First-principles data

α-cristobalite SiO$_{2}$(101) at a coverage of 4.9 NH$_{2}$ nm⁻², band of the Si-N stretch of NH bonded to Hf and Si (mixed with the motion of the slab's own bonds; one mode per cell) at the reacting site after the step N-H* + HfCl4 → N-HfCl3* + HCl, A$_{cell}$ = 1.6 nm²; rev-vdW-DF2 (remark: one of several forms of this termination; the product may have lower forms); mean bond length ⟨r⟩ of the stretching bonds: 1.705 angstrom
Si(001)-(2×1) surface terminated with hydrogen except at the reaction site, band of the antisymmetric C-H stretch of CH3 bonded to Si (2 modes per cell) at the reacting site after the step SiH3CH3(g) → SiH2CH3* + H* (at the two atoms of one dimer (bare Ge and bare Ge)), A$_{cell}$ = 2.4 nm²; r²SCAN+rVV10 (remark: the product may have lower forms); mean bond length ⟨r⟩ of the stretching bonds: 1.093 angstrom; Cartesian interatomic force constant along the bond: 30.3 eV/Å²